When rhombohedral ordered AlP0.4As0.4Sb0.2 (No. 160) is calculated with r2SCAN (remark: doubtful), the c-axis lattice thermal conductivity at 300 K is 18.85 W/(m·K).
We ran rVV10 on In2GaF5 (I4mm) (+1% uniaxial strain along [110]) and found that its volume is 19.9 A^3/atom.